We ran PBEsol on the (100) surface of Al3As2Bi [I-4m2] (10.4 Å film) (remark: doubtful: the gap is so narrow that the bands may be crossed or inverted) and found that its calculated band gap is 0.07 eV.
When neutral interstitial oxygen (O_i) in rhombohedral Si2CGe [R3m] (supercell of 28 atoms) is calculated with GFN1-xTB (tight binding), the density of states within about 0.4 eV of the Fermi level is 0.152 states/eV per atom.
We ran PBEsol on monoclinic Ta2Nb2P3N [C2] and found that its energy of formation is -0.92 eV per atom.
When triclinic Ga2ScInO6 [P1] is calculated with SevenNet-0 (machine-learned potential), the bulk modulus is 130 GPa.